First-principles data

zinc blende Sn0.5Ge0.5
functional: DFT-r2SCAN
remark: doubtful: it includes the strain energy of another functional's geometry
formation energy: 0.03 eV per atom

CdHgZn2Te4 (I-4)
functional: PET-OMat-S (machine-learned potential)
elastic constant C44: 23.79 GPa
Poisson's ratio (Hill average): 0.302
longitudinal speed of sound in a polycrystal: 3.179 km/s
transverse speed of sound in a polycrystal: 1.692 km/s
elastic Debye temperature: 175.7 K

Cu2HgSnS4 (I-4)
functional: DFT-PBE
volume: 22.1 Å³ per atom

Zr4CAs4 (I4/mmm), under biaxial strain of +4.5% in the (001) plane
functional: DFT-PBEsol
lattice constant a: 4.848 Å
lattice constant c: 20.35 Å
density: 4.698 g/cm³
mean distance to the nearest neighbour: 2.542 Å
shortest distance from Zr to its first shell of neighbours: 2.424 Å
longest distance from Zr to its first shell of neighbours: 2.605 Å

Cd2Zn3S3Se2 (R3m), +1.5% uniaxial strain along [0001]
functional: MACE-MPA-0+D3(BJ) (machine-learned potential)
volume: 23.2 Å³ per atom

Al3As2Sb (I-4m2)
functional: PBE0
theoretical band gap: 2.54 eV

Li2BiSbS4 (Pmma)
functional: PET-OMat-S (machine-learned potential)
volume: 21.7 Å³ per atom

B4P3N (P-43m)
functional: DFT-PBE
volume: 10.2 Å³ per atom

ZrRe2 (P63/mmc)
functional: PET-MAD-S 1.6 (machine-learned potential)
formation energy: -0.41 eV per atom

Ni2InSb (Pmma), +1% uniaxial strain parallel to [001]
functional: DFT-PBE
volume: 17.7 Å³ per atom

LaNbO4 (I41/a), +1.5% biaxial strain in the (001) plane, other dimensions held
functional: PET-MAD-S 1.6+D3(BJ) (machine-learned potential)
lowest optical phonon at the zone centre (negative if imaginary): 87.88 cm⁻¹

Mg2ZnO3 (P-3m1)
functional: GW (G0W0 from PBE)
theoretical band gap: 5.05 eV

Bi4PO4I (C2/m)
functional: PBE+D3
remark: doubtful: the gap is so narrow that the bands may be inverted
electron effective mass: 0.13 electron masses

In2GaNAs2 (P3m1)
functional: PBE+D3(BJ)
remark: doubtful: it includes the strain energy of another functional's geometry
formation energy: -0.04 eV per atom

Ba3ZrSn2O9 (P4/mmm), +1% uniaxial deformation along [001], cell otherwise fixed
functional: PET-OMat-S+D3(BJ) (machine-learned potential)
energy relative to the unstrained cell: 1.212 meV/atom
uniaxial stress, positive in tension: 2.621 GPa

MgZn2Se3 (P3m1)
functional: SevenNet-l3i5 (machine-learned potential)
volume: 24.8 Å³ per atom